Formula & Symmetry & Theory & Mean density of states in a window of roughly ±0.4 eV centred on EF [states/eV per atom] \\
\hline
MgLa4Cu & P4/mmm, #123 & hybrid DFT (HSE06) & 0.997 \\